Computed values

Calculations on the Σ9(221)[1-10] STGB in CsCl-type NiAl with Si substituted for Al (boundary loaded with 1.35 solute atoms per nm²) with RPBE (remark: not checked against measurements; a lower structure may exist) yield an E_seg at the most stable site vs. the same site type in bulk NiAl (negative if bound) of -0.40 eV.